First-principles data

According to DFT (LDA), the hexagonal MoSiC₂(11-20) surface (space group P6₃mc, hexagonal) (t_film = 4.7 Å) has a density of states within about 0.2 eV of the Fermi level of 0.333 states/eV per atom. According to DFT (LDA), rock salt lanthanum monotelluride (space group Fm-3m, cubic) has a density of states within about 0.2 eV of the Fermi level of 0.745 states/eV per atom and a mean Fermi velocity of 5.977 10⁵ m/s. According to DFT-PBE, the Heusler FeCo₂Si(110) surface (t_film = 3.9 Å) has a density of states within about 0.2 eV of the Fermi level of 0.800 states/eV per atom, a spin polarisation near the Fermi level of -31.29 % and a largest spin moment on one atom of 2.890 μB. At the DFT-PBE level, the (110) surface of LaNiSi (space group I41md) (5.9 Å film) shows a density of states within about 0.2 eV of the Fermi level of 0.831 states/eV per atom. According to DFT-PBEsol, a (010) slab of frohbergite (iron ditelluride) (t_film = 12.3 Å) (remark: doubtful) has a density of states within about 0.2 eV of the Fermi level of 0.749 states/eV per atom. At the WC level, the hcp iridium(10-10) surface (space group P6₃/mmc, hexagonal) (t_film = 7.1 Å) shows a density of states within about 0.2 eV of the Fermi level of 1.341 states/eV per atom. At the DFT-PBEsol level, the (110) surface of LiMg2Ga (space group Fm-3m) (4.6 Å film) (remark: doubtful) shows a density of states within about 0.2 eV of the Fermi level of 0.265 states/eV per atom. At the r²SCAN+D3(BJ)-ATM level, the monoclinic HfTiGeSi₃(100) surface (space group C2, monoclinic) (t_film = 8.6 Å) (remark: doubtful) shows a density of states within about 0.2 eV of the Fermi level of 0.400 states/eV per atom. According to DFT (LDA), orthorhombic Li₂RuSb₂ (space group Cmcm, orthorhombic) has a density of states within about 0.2 eV of the Fermi level of 0.452 states/eV per atom. At the DFT-PBEsol level, the tetragonal Hf₂CN(110) surface (space group P4/mmm, tetragonal) (t_film = 6.8 Å) shows a density of states within about 0.2 eV of the Fermi level of 0.238 states/eV per atom. At the WC level, the (110) surface of zinc-blende FeN (space group F-43m) (9.0 Å film) shows a density of states within about 0.2 eV of the Fermi level of 0.646 states/eV per atom. At the DFT-PBE level, the rhombohedral Ti₃HfCN₃(11-20) surface (space group R3m, rhombohedral) (t_film = 4.6 Å) shows a density of states within about 0.2 eV of the Fermi level of 0.435 states/eV per atom. At the DFT (LDA) level, monoclinic ordered GaTe₀.₅Se₀.₅ (space group Cm, monoclinic) shows a density of states within about 0.2 eV of the Fermi level of 0.019 states/eV per atom. At the DFT-PBEsol level, the trigonal Ta₂TiC₃(10-10) surface (space group P-3m1, trigonal) (t_film = 5.4 Å) shows a density of states within about 0.2 eV of the Fermi level of 0.619 states/eV per atom. According to DFT-PBE, the hexagonal Mn₃Ir(0001) surface (space group P6₃/mmc, hexagonal) (t_film = 4.0 Å) (remark: doubtful) has a density of states within about 0.2 eV of the Fermi level of 1.203 states/eV per atom. According to DFT-PBEsol, the (11-20) surface of Nb4C3 (space group R-3m) (4.7 Å film) has a density of states within about 0.2 eV of the Fermi level of 0.803 states/eV per atom. At the DFT (LDA) level, monoclinic silicon carbide (space group Cm, monoclinic) shows a density of states within about 0.2 eV of the Fermi level of 0.214 states/eV per atom. At the DFT-PBEsol level, the orthorhombic iron monoboride(001) surface (space group Pnma, orthorhombic) (t_film = 7.9 Å) shows a density of states within about 0.2 eV of the Fermi level of 0.664 states/eV per atom, a spin polarisation near the Fermi level of -47.08 % and a largest spin moment on one atom of 1.790 μB. At the DFT-r2SCAN level, the orthorhombic ScNbSi₂(010) surface (space group Pmc2₁, orthorhombic) (t_film = 10.4 Å) shows a density of states within about 0.2 eV of the Fermi level of 0.654 states/eV per atom. According to LDA (VWN), the trigonal PtCu₂(11-20) surface (space group P-3m1, trigonal) (t_film = 6.7 Å) has a density of states within about 0.2 eV of the Fermi level of 0.632 states/eV per atom. At the DFT-PBEsol level, the (11-20) surface of RuCo (space group R-3m) (7.7 Å film) (remark: not the ground state) shows a density of states within about 0.2 eV of the Fermi level of 1.499 states/eV per atom, a spin polarisation near the Fermi level of -6.74 % and a largest spin moment on one atom of 1.455 μB. At the DFT-r2SCAN level, the zirconium carbosulfide MAX phase(11-20) surface (t_film = 5.1 Å) shows a density of states within about 0.2 eV of the Fermi level of 0.415 states/eV per atom. According to DFT-PBEsol, the cubic zirconium dodecaboride(001) surface (space group Fm-3m, cubic) (t_film = 7.4 Å) has a density of states within about 0.2 eV of the Fermi level of 0.224 states/eV per atom. At the DFT-PBEsol level, tetragonal ThCoSi₃ (space group I4mm, tetragonal) shows a density of states within about 0.2 eV of the Fermi level of 0.355 states/eV per atom.